{"formula": "Cd2HgZnS4", "sg": "R3m, no. 160", "case": "+3% uniaxial strain along [1-100], other dimensions held", "xc": "DSH+SOC", "calculated E_gap [eV]": 1.8}
{"formula": "Cd2STe", "sg": "P-4m2", "case": "+1.2% uniaxial strain along [100]", "xc": "WC", "calculated E_gap [eV]": 0.4}
{"formula": "SrAgZnSi2", "sg": "I-4m2", "xc": "r2SCAN meta-GGA", "calculated E_gap [eV]": 0.0}
{"formula": "MgTiPtCu", "sg": "F-43m, no. 216", "xc": "HSE12s", "calculated E_gap [eV]": 0.0}
{"formula": "TaMoPt2Al4", "sg": "Pmmm, no. 47", "xc": "HSEsol", "calculated E_gap [eV]": 0.0}
{"formula": "Cs3Rb3Au2Br4", "sg": "C2/m, no. 12", "xc": "evGW0@PBEsol", "calculated E_gap [eV]": 5.6}
{"formula": "BrF3", "sg": "Cmc21", "xc": "HSE06+D3(BJ)", "calculated E_gap [eV]": 4.3}
{"formula": "GaAl2BP4", "sg": "Amm2", "xc": "HSE06 hybrid DFT", "calculated E_gap [eV]": 1.6}